According to DFT-PBEsol, an ultrathin sheet of Sb2Se2Te (-0.8% equibiaxial in-plane strain) (remark: doubtful) has an ionization potential of 5.36 eV.
According to DFT-PBEsol, an ultrathin sheet of ZnO (+1.5% equibiaxial in-plane strain) has an ionization potential of 4.42 eV.
At the DFT-PBE level, an ultrathin sheet of ordered HfSe1.5S0.5 (uniaxial Δa/a0 = -0.8%, with a the shortest lattice vector) shows an ionization potential of 5.60 eV.
According to revTPSS, an ultrathin sheet of ordered In0.5Ga0.5Se (remark: doubtful) has an ionization potential of 5.93 eV.
At the HSE06@PBE level, an ultrathin sheet of ordered MoS1.5Se0.5 (remark: doubtful) shows an ionization potential of 6.10 eV.
According to AM05, an ultrathin sheet of GeSe has an ionization potential of 4.54 eV.
At the DFT-PBE level, an ultrathin sheet of WS2 shows an ionization potential of 5.63 eV.
According to DFT (r2SCAN), an ultrathin sheet of BiSbSe2Te (-1% equibiaxial in-plane strain) has an ionization potential of 5.76 eV.
At the PBEsol+D3(BJ) level, an ultrathin sheet of BN shows an ionization potential of 6.01 eV.
At the HSE06@PBE level, a sheet of ZrS2 (+4.8% uniaxial strain in its plane, at right angles to a shortest lattice vector) shows an ionization potential of 6.90 eV.
According to WC, an ultrathin sheet of WMoSeTe3 (remark: doubtful) has an ionization potential of 4.96 eV.
At the DFT-PBEsol level, a sheet of PbSnO2 (-1.5% uniaxial strain along a shortest lattice vector) (remark: doubtful) shows an ionization potential of 5.73 eV.
According to HSE06@PBE, an ultrathin sheet of GaS (uniaxial strain of -0.5% in the sheet plane, transverse to the shortest primitive vector) has an ionization potential of 6.81 eV.
At the DFT-PBE level, a sheet of WSSe (+2% biaxial strain in its plane) (remark: doubtful) shows an ionization potential of 5.00 eV.
According to DFT-PBE, an ultrathin sheet of ordered HfS1.5Se0.5 has an ionization potential of 6.05 eV.
At the HSE06@PBE level, an ultrathin sheet of ordered InSe0.5S0.5 (remark: doubtful) shows an ionization potential of 6.74 eV.
At the DFT (LDA) level, an ultrathin sheet of ordered PbS0.5Se0.5 (ΔL/L0 = +2% along the in-plane direction orthogonal to a shortest lattice vector, other dimensions clamped) (remark: doubtful) shows an ionization potential of 4.75 eV.
According to LAK, a sheet of SnSSe has an ionization potential of 6.46 eV.
According to DFT (r2SCAN), a sheet of Sb2OS2 has an ionization potential of 5.60 eV.
According to PBE+D4, an ultrathin sheet of GaSe has an ionization potential of 5.85 eV.
According to hybrid DFT (HSE06), an ultrathin sheet of SnSe2 (in the SnS2 lattice) has an ionization potential of 6.12 eV.
According to DFT (r2SCAN), an ultrathin sheet of ordered GeS0.5Se0.5 (-1.2% equibiaxial in-plane strain) has an ionization potential of 4.24 eV.
According to DFT (r2SCAN), a sheet of CoCl2 (+2% uniaxial strain in its plane, at right angles to a shortest lattice vector, other dimensions held) has an ionization potential of 7.03 eV.
At the PBE+D2 level, an ultrathin sheet of ZrMo2O8 (+2% equibiaxial in-plane strain) shows an ionization potential of 8.72 eV.